Crystal & System & Method & Remark & Segregation energy from substitutional solution in bulk ruthenium (negative when the solute is bound) [eV] \\
\hline
Sn in hcp Ru at the symmetric tilt grain boundary with boundary plane (10-13) and rotation axis [1-210] & substituting on the most compressed Ru site, one solute atom per 0.67 nm² & r2SCAN & this method missed its lab check & -0.20 \\